Calculated properties

With PBEsol, we obtain for ordered CuGa<sub>0.5</sub>Al<sub>0.5</sub>O<sub>2</sub> [P-3m1] a volume of 10.6 A^3/atom.
Calculations on Ge7Si3 [R3m] (+1.5% uniaxial strain along [0001]) with PBE yield a mean ε<sub>trans</sub> of -0.209 %.